{"compound": "InGaZnO4 in the amorphous state", "system": "O atom (bonded to 1 Ga and 2 Zn; 3.84 Å from the defect) at an O vacancy holding two H (charge +2; as one H on metal and a hydroxyl; the missing O was bonded to 2 In and 1 Zn; nearest metals In at 2.0 Å, In at 2.3 Å, Zn at 2.7 Å, Ga at 3.4 Å and Ga at 3.6 Å)", "method": "LAK on r²SCAN geometries", "remark": "such values missed their lab check; a learned potential made the glass; the structure isn't a minimum in HSE06", "C_Q (e²qQ/h) of ¹⁷O [MHz]": 4.30}
{"compound": "amorphous phase of In-Ga-Zn-O with 2:1:3 cation stoichiometry", "system": "O atom (bonded to 1 Ga and 2 Zn; 2.39 Å from the defect) at an O vacancy (charge 0; the missing O was bonded to 2 In, 1 Ga and 1 Zn; nearest metals Ga at 1.7 Å, In at 2.1 Å, In at 2.4 Å, Zn at 2.7 Å and Zn at 2.9 Å)", "method": "r2SCAN", "remark": "such values missed their lab check; a learned potential made the glass; it may ionize in a larger cell", "C_Q (e²qQ/h) of ¹⁷O [MHz]": 4.78, "electric field gradient asymmetry parameter": 0.88}
{"compound": "non-crystalline Ga-Zn oxide of metal composition Ga:Zn = 5:1", "system": "O atom (bonded to 2 Ga and 1 Zn; 3.24 Å from the defect) at an O vacancy holding one H (charge -1; as H on metal; the missing O was bonded to 3 Ga; nearest metals Ga at 1.3 Å, Ga at 2.0 Å, Ga at 2.4 Å, Ga at 3.0 Å and Ga at 3.5 Å)", "method": "LAK on r²SCAN geometries", "remark": "such values missed their lab check; a learned potential made the glass; metals trap two of the electrons, and in HSE06 such forms are almost never as stable as charge +1", "C_Q (e²qQ/h) of ¹⁷O [MHz]": 5.43}
{"compound": "non-crystalline In-Ga oxide of metal composition In:Ga = 1:1", "system": "O atom (bonded to 1 In and 2 Ga at 1.85 to 2.05 Å), pristine, quenched model 1", "method": "HSE06 on r²SCAN geometries", "remark": "such values missed their lab check; a learned potential made the glass", "C_Q (e²qQ/h) of ¹⁷O [MHz]": 5.92}
{"compound": "amorphous In-Ga-Zn oxide (In:Ga:Zn = 4:1:1)", "system": "O atom (bonded to 2 Ga and 1 Zn at 1.81 to 1.95 Å), defect-free, quenched sample 2", "method": "HSE06 on r²SCAN geometries", "remark": "such values missed their lab check; a learned potential made the glass", "C_Q (e²qQ/h) of ¹⁷O [MHz]": 5.56}
{"compound": "amorphous phase of In-Ga-Zn-O with 4:2:3 cation stoichiometry", "system": "O atom (bonded to 2 In, 1 Ga and 1 Zn; 3.96 Å from the defect) at an O vacancy holding one H (charge +1; as H on metal; the missing O was bonded to 2 In and 1 Zn; nearest metals In at 2.0 Å, Zn at 2.1 Å, In at 2.1 Å, Ga at 3.5 Å and In at 3.5 Å)", "method": "r2SCAN", "remark": "such values missed their lab check; a learned potential made the glass", "C_Q (e²qQ/h) of ¹⁷O [MHz]": -1.98, "electric field gradient asymmetry parameter": 0.86}
{"compound": "non-crystalline Ga-Zn oxide of metal composition Ga:Zn = 1:5", "system": "O atom (bonded to 1 Ga and 2 Zn; 3.25 Å from the defect) at an O vacancy holding one H (charge -1; as H on metal; the missing O was bonded to 2 Ga and 1 Zn; nearest metals Ga at 1.7 Å, Zn at 1.8 Å, Ga at 2.5 Å, Zn at 3.1 Å and Zn at 3.3 Å)", "method": "LAK on r²SCAN geometries", "remark": "such values missed their lab check; a learned potential made the glass; metals trap two of the electrons, and in HSE06 such forms are almost never as stable as charge +1", "C_Q (e²qQ/h) of ¹⁷O [MHz]": 3.43}
{"compound": "amorphous phase of In-Ga-Zn-O with 10:1:1 cation stoichiometry", "system": "O atom (bonded to 3 In and 1 Ga; 3.21 Å from the defect) at an O vacancy holding one H (charge +1; as H on metal; the missing O was bonded to 3 In; nearest metals In at 2.1 Å, In at 2.2 Å, In at 2.3 Å, In at 3.5 Å and In at 3.8 Å)", "method": "HSE06 on r²SCAN geometries", "remark": "such values missed their lab check; a learned potential made the glass", "C_Q (e²qQ/h) of ¹⁷O [MHz]": -2.23}